Calculated properties

When YScIn2N4 (yttrium scandium indium nitride) [R3m] (+3% equibiaxial strain in (0001), other strain components zero) is calculated with r2SCAN (remark: doubtful: two programs disagree under PBEsol), the strain energy Es is 30.30 meV per atom.

We ran PET-MAD-S 1.6 (machine-learned potential) on chalcopyrite ZnSiAs2 [I-42d] (+2.4% uniaxial strain along [001]) and found that its strain energy Es is 2.932 meV per atom and its uniaxial tensile stress (negative in compression) is 1.873 GPa.

When MoOs3 [Pmmn] (-0.75% biaxial strain in the (100) plane) is calculated with PET-OMAD-S (machine-learned potential), the strain energy Es is 4.066 meV per atom and the average in-plane stress (tensile positive) is -6.134 GPa.

We ran PBEsol on BaZnSb2 [P4/nmm] (+2.4% biaxial strain in the (001) plane, other dimensions held) and found that its strain energy Es is 11.67 meV per atom and its average in-plane stress (tensile positive) is 2.531 GPa.

We ran r²SCAN+D3(BJ) on AuCl3 (gold chloride) [P21/c] (-1% uniaxial deformation along [100]) and found that its strain energy Es is 0.217 meV per atom and its uniaxial tensile stress (negative in compression) is -0.160 GPa.

We ran PET-OMat-S (machine-learned potential) on InCrO2 (indium chromium oxide) [C2/m] (+1.5% equibiaxial strain in (010), other strain components zero) and found that its strain energy Es is 6.153 meV per atom and its average in-plane stress (tensile positive) is 4.661 GPa.

We ran SOGGA on stannite SnCdCu2Se4 (sheared by +2.25% between the [100] and [001] axes) and found that its strain energy Es is 1.055 meV per atom and its shear stress component is 0.642 GPa.

When Tl2ZnF4 (thallium zinc fluoride) [I4/mmm] (-2% equibiaxial strain in (001)) is calculated with PET-MAD-S 1.6 (machine-learned potential), the strain energy Es is 3.599 meV per atom and the average in-plane stress (tensile positive) is -1.801 GPa.

When CrPd3 intermetallic [I4/mmm] (-1.6% equibiaxial strain in (001)) is calculated with r2SCAN (remark: doubtful), the strain energy Es is 3.644 meV per atom and the average in-plane stress (tensile positive) is -2.610 GPa.

We ran r2SCAN on Sr2Sc2O5 [P4/mmm] (-0.75% biaxial strain in the (100) plane) and found that its strain energy Es is 0.495 meV per atom and its average in-plane stress (tensile positive) is -0.781 GPa.

We ran SCAN+rVV10 on NaAuC2 (sodium gold carbide) [P4/mmm] (+2% equibiaxial strain in (001), other strain components zero) and found that its strain energy Es is 3.127 meV per atom and its average in-plane stress (tensile positive) is 1.293 GPa.

We ran PET-OMAD-S (machine-learned potential) on La2Pt8NiPd intermetallic [P6/mmm] (+2% equibiaxial strain in (10-10)) and found that its strain energy Es is 11.62 meV per atom and its average in-plane stress (tensile positive) is 5.055 GPa.

When MgHgZnTe3 (magnesium mercury zinc telluride) [Imm2] (sheared by +5.4% between the [010] and [001] axes) is calculated with MACE-MPA-0+D3(BJ) (machine-learned potential), the strain energy Es is 6.188 meV per atom and the shear stress component is 1.134 GPa.

When Ta2W9Mo intermetallic [P-3m1] (+1.6% equibiaxial strain in (11-20)) is calculated with EAM (force field), the strain energy Es is 12.22 meV per atom and the average in-plane stress (tensile positive) is 7.347 GPa.

We ran EAM (force field) on WPd3Cu2 [P4/mmm] (+2% biaxial strain in the (001) plane) and found that its strain energy Es is 3.057 meV per atom and its average in-plane stress (tensile positive) is 1.480 GPa.

When HgCd4Te2Se3 [Cm] (-1.5% equibiaxial strain in (100)) is calculated with PBEsol, the strain energy Es is 3.406 meV per atom and the average in-plane stress (tensile positive) is -1.106 GPa.

We ran PBEsol on Au8In intermetallic [I4/mmm] (-1.5% uniaxial deformation along [110]) and found that its strain energy Es is 0.574 meV per atom and its uniaxial tensile stress (negative in compression) is -0.455 GPa.

When Zn3Hg2S2Te3 [R3m] (+3% uniaxial deformation along [1-100]) is calculated with MACE-MPA-0 (machine-learned potential), the strain energy Es is 3.104 meV per atom and the uniaxial tensile stress (negative in compression) is 1.122 GPa.

When delafossite AlCuO2 [R-3m] (-1% uniaxial deformation along [0001]) is calculated with rigid-ion Morse (force field), the strain energy Es is 2.379 meV per atom and the uniaxial tensile stress (negative in compression) is -7.925 GPa.

When Sr3BiO6 (strontium bismuth oxide) [R-3] (+0.5% uniaxial deformation along [0001]) is calculated with LDA, the strain energy Es is 0.065 meV per atom and the uniaxial tensile stress (negative in compression) is 0.418 GPa.

When tetragonal RhTi (-2% equibiaxial strain in (001)) is calculated with r2SCAN (remark: doubtful), the strain energy Es is 9.517 meV per atom.

When Ga3Al2As5 (gallium aluminum arsenide) [I-4m2] (-1% equibiaxial strain in (001)) is calculated with PBEsol, the strain energy Es is 1.723 meV per atom and the average in-plane stress (tensile positive) is -1.155 GPa.

We ran SevenNet-0 (machine-learned potential) on La3LuSc2O9 (lanthanum lutetium scandium oxide) [P3m1] (-3% equibiaxial strain in (0001)) and found that its strain energy Es is 18.68 meV per atom and its average in-plane stress (tensile positive) is -7.247 GPa.

When Zn4Cu3 intermetallic [I4/mmm] (-3% uniaxial deformation along [110]) is calculated with r2SCAN (remark: doubtful), the strain energy Es is 3.897 meV per atom.